compound	case	method	remark	result
amorphous In-Ga-Zn oxide (In:Ga:Zn = 2:3:1)	In atom (with a share of the trapped electrons; neighbours O at 2.13, 2.14, 2.17 and 2.19 Å; nearest metal In at 2.72 Å; 1.77 Å from the defect) at an O vacancy (charge 0; the missing O was bonded to 3 In; nearest metals In at 1.8 Å, In at 2.0 Å, In at 2.5 Å, Zn at 3.4 Å and Ga at 3.5 Å)	r2SCAN	not checked against measurements; a learned potential made the glass; with the core hole its sign may differ	initial-state In 1s binding-energy shift (relative to its element's mean in the defect-free film) 0.32 eV; initial-state In 1s binding-energy shift (relative to the same atom without the defect) 0.31 eV
gaseous WO2	name: tungsten dioxide	binary-encounter-Bethe (BEB) theory on G0W0 levels//ωB97X-D3(BJ)	not checked against measurements; spin-contaminated	total electron-impact ionization cross section at 10 eV 0.217 Å²; total electron-impact ionization cross section at 12 eV 0.610 Å²; total electron-impact ionization cross section at 15 eV 1.52 Å²; total electron-impact ionization cross section at 20 eV 3.38 Å²; total electron-impact ionization cross section at 30 eV 5.70 Å²; total electron-impact ionization cross section at 50 eV 7.63 Å²
an O vacancy near the interface of Si2N2O on Si(001)	2.7 Å into the amorphous Si2N2O from interface 1, at a site bonded to 2 Si, Fermi level at the VBM of Si, against O2 molecules	HISS	one site in one model; the defect moves or rebonds away from this site; not checked against measurements	formation energy (charge 0) 4.93 eV
4H-SiC	pair made of a C-site vacancy and vanadium substituting for Si, 4H polytype, charge 0, spin 1/2, on the hexagonal site of C and the hexagonal site of Si, about Cs symmetry, nucleus: Si with 3 C at 1.86 to 1.90 Å, 2.79 Å from the atom with the most spin, mean of 2 alike	HSE06	-	net spin on the atom (in its Voronoi cell) -0.009 electrons; net s spin on the atom (in its PAW sphere) -0.004 electrons; net p spin on the atom (in its PAW sphere) -0.002 electrons